{"formula": "LaYInGa", "sg": "P4mm", "xc": "MACE-MPA-0 (machine-learned potential)", "Voigt–Reuss–Hill shear modulus [GPa]": 19.13, "VRH Young's modulus [GPa]": 51.33, "C11 [GPa]": 65.94, "C12 [GPa]": 45.01, "C13 [GPa]": 50.08, "C33 [GPa]": 65.12}
{"formula": "CaN2Cl2", "sg": "C2/m", "xc": "vdW-DF3-opt2", "conduction-band effective mass [m₀]": 2.08}